With r2SCAN+rVV10 with HSE06 band edges, we obtain for a F atom occupying a Se lattice site in SiSeS in Cmmm, orthorhombic a (1+/0) defect level above the top of the valence band of 1.15 eV, a (1+/0) defect level below the bottom of the conduction band of 1.89 eV, a (0/1-) defect level above the top of the valence band of 2.15 eV and a (0/1-) defect level below the bottom of the conduction band of 0.89 eV.